DFT results

- rhombohedral ScSb<sub>3</sub>Se<sub>2</sub>Te<sub>4</sub> (R3m): r2SCAN+D3(BJ) hole mass (harmonic mean over directions) 0.162 m_e
- trigonal LiLaSTe (P3m1): LDA+SOC hole mass (harmonic mean over directions) 0.490 m_e
- triclinic Sr<sub>2</sub>Al<sub>2</sub>Si<sub>2</sub>P<sub>5</sub>N (P1): r2SCAN meta-GGA (remark: doubtful) hole mass (harmonic mean over directions) 0.602 m_e
- monoclinic Sc<sub>2</sub>SiGeO<sub>7</sub> (Cm): EV93 (remark: doubtful) hole mass (harmonic mean over directions) 3.111 m_e
- orthorhombic LuSc<sub>3</sub>S<sub>3</sub>O<sub>4</sub> (Amm2): GGA-PBEsol hole mass (harmonic mean over directions) 0.665 m_e, highest zone-centre vibration of the computed cell 598.1 cm⁻¹
- CaCsSCl (R3m): DFT-LDA (remark: doubtful) hole mass (harmonic mean over directions) 1.560 m_e
- rhombohedral HfTeF<sub>2</sub> (R3m): GGA-PBEsol hole mass (harmonic mean over directions) 0.287 m_e, shear modulus (Hill average) 46.95 GPa, Young's modulus (Hill average) 123.8 GPa, elastic constant C11 221.8 GPa, elastic constant C12 121.4 GPa
- trigonal SrCa<sub>2</sub>Te<sub>3</sub> (P-3m1): GGA-PBEsol hole mass (harmonic mean over directions) 0.309 m_e, shear modulus (Hill average) 24.15 GPa, Young's modulus (Hill average) 60.04 GPa, elastic constant C11 69.04 GPa, elastic constant C12 20.21 GPa
- tetragonal RbLiWO<sub>4</sub> (I-4): vdW-DF3-opt2 (remark: doubtful) hole mass (harmonic mean over directions) 4.484 m_e
- RbYO2 (P63/mmc): GGA-PBEsol (remark: doubtful) hole mass (harmonic mean over directions) 1.485 m_e
- trigonal Pb<sub>2</sub>NiF<sub>6</sub> (P-3): DFT-LDA (remark: doubtful) hole mass (harmonic mean over directions) 6.052 m_e
- Cs4Na2Li2Te3Se (Fmm2): r2SCAN meta-GGA hole mass (harmonic mean over directions) 0.935 m_e, highest zone-centre vibration of the computed cell 259.2 cm⁻¹, energy of mixing from Cs2NaLiTe2 and Cs2NaLiSe2 in the P-4m2 structure 7.920 meV/atom
- hexagonal KAgTe (P6<sub>3</sub>/mmc): WC hole mass (harmonic mean over directions) 0.112 m_e
- trigonal Hg<sub>2</sub>Zn<sub>4</sub>S<sub>3</sub>Se<sub>3</sub> (P3m1): GLLB-SC hole mass (harmonic mean over directions) 0.286 m_e
- trigonal Sr<sub>3</sub>STe<sub>2</sub> (P-3m1): optB88-vdW hole mass (harmonic mean over directions) 0.403 m_e
- trigonal Ba<sub>2</sub>SF<sub>2</sub> (P-3m1): GLLB-SC (remark: doubtful) hole mass (harmonic mean over directions) 3.190 m_e